{"compound": "V2Ni3(001) slab", "space_group": "Cmcm", "system": "4.1-Å-thick slab", "method": "PBEsol+SOC", "calculated band gap [eV]": 0.0}
{"compound": "Ta2AuAl(100) slab", "space_group": "I4/mmm", "system": "7.8-Å-thick slab", "method": "vdW-DF3-opt1", "density of states within about 0.2 eV of the Fermi level [states/eV per atom]": 0.705}
{"compound": "MnS2", "system": "neutral vacancy on the Mn sublattice in a sheet, 36-atom supercell", "method": "PBEsol+DMFT", "largest lasting moment of a d shell in the paramagnet [μB]": 3.193, "largest instantaneous moment of a d shell [μB]": 3.425}
{"compound": "Cr3Si-type Mo3Si", "method": "r²SCAN", "density of states within about 0.4 eV of the Fermi level [states/eV per atom]": 0.437}